orthorhombic Nd₂Ni₂Al(101) (space group Immm) (outermost layer a half-occupied layer of Al, subsurface Nd) was studied in r²SCAN, where its γ_surf equals 1.36 J/m².
anticotunnite Li₂O(001) (outermost layer Li, subsurface O, from the bulk band edges) was studied in r²SCAN, where its ionization energy equals 3.91 eV.
The Te_Zn defect in ZnTe was studied in HSE06, where its ε(+1/+2) − Ev equals 0.15 eV, its Ec − ε(+1/+2) equals 2.17 eV, its ε(0/+1) − Ev equals 0.62 eV, its Ec − ε(0/+1) equals 1.70 eV, its ε(−1/0) − Ev equals 1.33 eV and its Ec − ε(−1/0) equals 0.99 eV.
Within r²SCAN, cubic CaIn(111) (space group Pm-3m) (outermost layer a half-occupied layer of In, subsurface Ca) is found to have a mean in-plane tensile surface stress of 1.0 N/m.
monoclinic CrP₄ (space group C2/c) was studied in r²SCAN, where its net spin moment equals 0.00 μB/atom.
rhombohedral Ca₃WO₆(11-20) (space group R-3) (outermost layer a half-occupied layer of O, subsurface Ca, CaO₂, 2 O, 2 W, 2 O, CaO₂, Ca, 2 O and 2 Ca, from the bulk band edges) was studied in r²SCAN, where its electron affinity equals 2.10 eV.
The Mg_Si-Naᵢ complex in α-quartz SiO₂ (space group P3₂21) was studied in HSE06 (remark: the host may rearrange around Mg_Si–Na_i(+1); the host may rearrange around Mg_Si(0)), where its E_bind (Mg_Si⁰ + Naᵢ⁺¹ ⇌ (Mg_Si-Naᵢ)⁺¹, isolated defects minus complex) equals 1.23 eV.
tetragonal Ga₂SiSe (space group I-42d) was studied in r2SCAN with HSE06 band edges, where its p-type pinning energy E_pin(p) − E_VBM equals 0.34 eV and its depth of the n-type pinning level below EC equals 0.48 eV.
Within r²SCAN, monoclinic Gd₅Ru₂(001) (space group C2/c) (outermost layer GdRu, subsurface Gd) is found to have a γ_surf of 1.23 J/m².
Within r²SCAN, migration of the F interstitial in Rh is found to have a three-dimensional migration energy of 1.04 eV.
The V_O defect in triclinic Bi₇Nb₃O₁₈ (space group P1) (1a (0.31, 0.47, 0.93)) was studied in r2SCAN with HSE06 band edges (remark: further charges may be stable), where its no-phonon line energy for hole trapping by the defect in charge state 0 equals 2.53 eV, its Franck–Condon relaxation energy on hole trapping by the 0 charge state equals 0.69 eV, its mean energy of the phonons coupled to hole capture by a centre of charge 0 equals 44 meV, its lower-bound Huang-Rhys factor for capture of a hole by the defect with charge 0 equals 15.5, its ΔEb (classical, nonradiative hole capture, q = 0) equals 1.23 eV and its emission maximum assuming radiative hole capture by a center of charge 0 equals 1.84 eV.
Within r²SCAN, the Si_Zr-Ta_Zr complex in monoclinic ZrO₂ (remark: some electrons of Si_Zr–Ta_Zr(-2) may be the host's own; some electrons of Si_Zr(-2) may be the host's own) is found to have an E_bind (Si_Zr⁻² + Ta_Zr⁰ ⇌ (Si_Zr-Ta_Zr)⁻², isolated defects minus complex) of 0.15 eV.
BaLaMn2O6 (space group P4/mmm) was studied in r2SCAN+U, where its saturation magnetization equals 0.68 T and its spin polarization at the Fermi level equals 100 %. Experimentally, it has a saturation moment per atom of 0.6 μB (A-site ordered perovskite, tetragonal, in 5 T field, magnetization).
The P_Si defect in monoclinic Ba₂SiSe₄ (space group P2₁/m) was studied in HSE06, where its ε(−1/+1) − Ev equals 1.86 eV and its Ec − ε(−1/+1) equals 1.39 eV.
rhombohedral ZnSe(11-20) (space group R3m) (outermost layer ZnSe, subsurface ZnSe, from the bulk band edges) was studied in r²SCAN, where its ionization energy equals 5.94 eV. As measured, ZnSe (phase not stated) has an ionisation energy of 6.82 eV (photothreshold).
The Fᵢ defect in triclinic Ba(AsF₆)F (space group P-1) was studied in HSE06, where its ε(0/+1) − Ev equals 0.97 eV, its Ec − ε(0/+1) equals 5.42 eV, its ε(−1/0) − Ev equals 2.14 eV and its Ec − ε(−1/0) equals 4.25 eV.